DFT results

VSn2S5Se (P3m1) was studied in rVV10 (remark: without LO-TO splitting), where its maximum zone-center phonon frequency (no LO-TO splitting) equals 348 cm⁻¹.

Fr2ZnF4 (francium zinc fluoride) (I4/mmm) was studied in r²SCAN (remark: without LO-TO splitting), where its maximum zone-center phonon frequency (no LO-TO splitting) equals 409 cm⁻¹.

VZrCN (R3m) was studied in GGA-PBEsol (remark: without LO-TO splitting), where its maximum zone-center phonon frequency (no LO-TO splitting) equals 664 cm⁻¹.

Ag2Ga2SeTe3 (C2) was studied in GGA-PBEsol (remark: without LO-TO splitting), where its maximum zone-center phonon frequency (no LO-TO splitting) equals 219 cm⁻¹.

the Y-Ni-Cu-Zn compound YNiCuZn (R3m) was studied in r²SCAN (remark: without LO-TO splitting), where its maximum zone-center phonon frequency (no LO-TO splitting) equals 244 cm⁻¹.

Within PET-OMat-S+D3(BJ) (machine-learned potential), Zn3Cd2In2S8 (zinc cadmium indium sulfide) (F222) (ε_biax = -3.6% in the (001) plane) (remark: without LO-TO splitting) is found to have a maximum zone-center phonon frequency (no LO-TO splitting) of 340 cm⁻¹.

Within HSE, BAlAs2 (Pmm2) (remark: without LO-TO splitting) is found to have a maximum zone-center phonon frequency (no LO-TO splitting) of 639 cm⁻¹.

Within r²SCAN, Ba2Bi2O2Te3 (C2/m) (remark: without LO-TO splitting) is found to have a maximum zone-center phonon frequency (no LO-TO splitting) of 509 cm⁻¹.

Within rVV10, As2Se3 (P-3m1) (remark: without LO-TO splitting) is found to have a maximum zone-center phonon frequency (no LO-TO splitting) of 234 cm⁻¹.

Within PET-OMat-S (machine-learned potential), Zn2Cu (P4/nmm) (-3.6% biaxial strain in the (001) plane, other dimensions held) (remark: without LO-TO splitting) is found to have a maximum zone-center phonon frequency (no LO-TO splitting) of 239 cm⁻¹.

ScZn3GaS6 (R3m) was studied in MACE-MPA-0 (machine-learned potential) (remark: without LO-TO splitting), where its maximum zone-center phonon frequency (no LO-TO splitting) equals 385 cm⁻¹.

Within GGA-PBEsol, KLaZr2O6 (P4/mmm) (remark: without LO-TO splitting) is found to have a maximum zone-center phonon frequency (no LO-TO splitting) of 755 cm⁻¹.

HfSn2S2Se4 (P3m1) was studied in r2SCAN+rVV10 (remark: without LO-TO splitting), where its maximum zone-center phonon frequency (no LO-TO splitting) equals 328 cm⁻¹.

Within r²SCAN, Li3WO3F3 (R3) (remark: without LO-TO splitting) is found to have a maximum zone-center phonon frequency (no LO-TO splitting) of 949 cm⁻¹.

Within GGA-PBEsol, the Lu-Mo compound LuMo5 (P4/mmm) (ε = +1% along [100], all other strain components zero) (remark: without LO-TO splitting) is found to have a maximum zone-center phonon frequency (no LO-TO splitting) of 260 cm⁻¹.

RhMn (Pm-3m) was studied in HSE12s (remark: doubtful; without LO-TO splitting), where its maximum zone-center phonon frequency (no LO-TO splitting) equals 219 cm⁻¹.